PdPtB (P2/m, No. 10) (2/2 superlattice) was studied in DFT (PBEsol), where its θ_D from the mean sound velocity equals 273.8 K.